Ni2Co5 (C2/m), (100)-oriented surface, top layer Ni, then Co and Co | DFT-r2SCAN | work function 4.5 eV
6H-perovskite Ru2ZnBa3O9, (0001)-oriented surface, top layer a half layer of Zn, then 3 O, from the bulk band edges | DFT-r2SCAN | ionization potential (IP) 4.6 eV